Task: estimate the DFT (PBEsol) result for the (11-20) face of rhombohedral CsErS2 (R-3m) (8.1 Å film) (remark: doubtful: the gap is so narrow that the bands may be crossed or inverted).
Answer: computed energy band gap 0.08 eV

Task: estimate the DFT-LDA result for Sb(Sn) (site 4 of 4) in hexagonal Au2InSn3 (P-6m2) (1 in 18).
Answer: DOS within ~0.4 eV of EF 0.440 states/eV per atom

Task: estimate the r2SCAN+D3(BJ) result for monoclinic Mg4Se2I3Br (Cm).
Answer: bulk elastic modulus 25 GPa

Task: estimate the hybrid DFT (HSE06) result for a neutral Sn vacancy in SnZrO3 (R-3) (40-atom cell).
Answer: computed widest gap in the density of states around EF 2.920 eV and computed energy of the lowest unoccupied state relative to the highest occupied state 0.275 eV

Task: estimate the hybrid DFT (HSE06) result for orthorhombic BiAuF6 (Immm).
Answer: computed energy band gap 0.00 eV

Q: What does DFT-LDA give for neutral C(Ge) (next to 2 Ge and 2 Si) in orthorhombic Ge3Si2C3 (Fmm2) (40-atom cell, from the pure elements) (remark: doubtful: it includes the strain energy of another functional's geometry)?
A: The defect formation energy is -0.43 eV.

Task: estimate the rev-vdW-DF2 result for the (100) face of orthorhombic W3CrB4 (Imm2) (7.7 Å film).
Answer: WF 4.94 eV

Task: estimate the DFT (PBEsol) result for Cd(Sb) (8-fold site) in tetragonal YbMnSb2 (P4/nmm) (1 in 16) (remark: doubtful; 4f moments left out).
Answer: cell spin magnetic moment 0.307 μB and largest local magnetic moment (spin contribution) 3.333 μB

Q: What does DFT (PBEsol) give for Se(S) (6-fold site) in rhombohedral Sr3MgY3S8 (R-3m) (1 in 16)?
A: The DOS within ~0.4 eV of EF is 0.187 states/eV per atom.

Q: What does BEEF-vdW give for neutral Vac(Ni) (site 2 of 4) in orthorhombic IrNi2CuAl4 (Pmm2) (32-atom cell, from the pure elements) (remark: doubtful: it includes the strain energy of another functional's geometry)?
A: The defect formation energy is 1.05 eV.

Q: What does DFT (PBEsol) give for a neutral In vacancy in YPd9In2 (P4/mmm) (24-atom cell, from the pure elements)?
A: The defect formation energy is 3.63 eV.

Task: estimate the SOGGA result for Ga(Sn) in rhombohedral Ag3SnSe3 (R-3) (1 in 4) (remark: doubtful: it includes the strain energy of another functional's geometry).
Answer: substitution energy E_sub 0.27 eV

Task: estimate the DFT-LDA result for the (110) surface of MnFe2Ge (Fm-3m) (7.9 Å film) (remark: doubtful: it includes the strain energy of another functional's geometry).
Answer: surface energy 2.52 J/m2

Task: estimate the rVV10 result for a sheet of Hf4SnSe9Te (Cm) (2 layers).
Answer: DOS within ~0.2 eV of EF 0.182 states/eV per atom

Task: estimate the DFT (PBEsol) result for Mo(Ir) in L10 VIr (1 in 16).
Answer: substitution energy E_sub 1.35 eV

Task: estimate the DFT (PBEsol) result for rhombohedral Li2TiTeO6 (R3).
Answer: reciprocal of the direction-averaged inverse hole effective mass 3.313 m0

Task: estimate the r2SCAN+SOC result for the (110) face of B19 WIr (10.5 Å film).
Answer: DOS within ~0.2 eV of EF 0.773 states/eV per atom

Q: What does hybrid DFT (HSE06) give for the (101) face of tetragonal TiNiCu2 (P4/nmm) (8.8 Å film)?
A: The DOS within ~0.2 eV of EF is 0.405 states/eV per atom.

Task: estimate the PBEsol+DMFT result for Mn(In) (site 2 of 2) in indium monoantimonide-IV (Cmcm) (1 in 12).
Answer: largest long-lived d-shell local moment in the paramagnetic state 4.117 μB and maximum instantaneous local moment of a d shell 4.196 μB

Q: What does DFT (r2SCAN) give for the (100) face of tetragonal BaCaPb (P4/nmm) (10.5 Å film)?
A: The electron affinity χ is 2.35 eV.

Q: What does HISS+SOC give for the (010) face of monoclinic CdSbO2Cl (P2_1/m) (6.0 Å film)?
A: The electron affinity χ is 2.67 eV.

Q: What does PET-OMat-S (machine-learned potential) give for Ti3MnO8 (Cm)?
A: The θD from elastic constants is 599.5 K.

Q: What does r2SCAN+D4 give for an ultrathin sheet of rhombohedral MgAl2Se4 (R-3m) (2 layers)?
A: The reciprocal of the direction-averaged inverse hole effective mass is 0.596 m0.

Q: What does SevenNet-l3i5 (machine-learned potential) give for the (010) surface of Bi2InO4F (C2/m) (5.1 Å film)?
A: The surface energy is 1.02 J/m2.

Task: estimate the DFT (PBEsol) result for hexagonal CeBr3 (cerous bromide) (P6_3/m).
Answer: net magnetic moment μ 0.25 Bohr magnetons per atom

Task: estimate the vdW-DF-C09 result for Ag substituting for Sr in BaSrSnO4 (Cmcm) (1 in 6).
Answer: cell spin magnetic moment 0.999 μB and largest local magnetic moment (spin contribution) 0.186 μB

Q: What does PET-MAD-S 1.6 (machine-learned potential) give for neutral B(i) in rhombohedral MgYSc2Cu4 (R-3m) (32-atom cell, from the pure elements)?
A: The defect formation energy is 0.51 eV.

Q: What does HISS give for the (100) face of monoclinic Cd3Zn2S5 (C2) (8.9 Å film)?
A: The computed energy band gap is 2.75 eV.

Task: estimate the DFT-LDA result for the (110) surface of HfNb2Mo (P4/mmm) (9.1 Å film) (remark: doubtful: it includes the strain energy of another functional's geometry).
Answer: surface energy 2.28 J/m2

Q: What does hybrid DFT (HSE06) give for a neutral Zr vacancy (16-fold site) in Zr4ZnO2 (P21/m) (28-atom cell)?
A: The DOS within ~0.4 eV of EF is 0.360 states/eV per atom.

Q: What does hybrid DFT (HSE06) give for Ag(Cu) in orthorhombic Ti6RhCu (Fmmm) (1 in 4)?
A: The substitution energy E_sub is 0.62 eV.

Task: estimate the DFT (PBEsol) result for neutral Vac(Sn) in orthorhombic SnGe3 (Pmm2) (32-atom cell).
Answer: DOS within ~0.4 eV of EF 0.236 states/eV per atom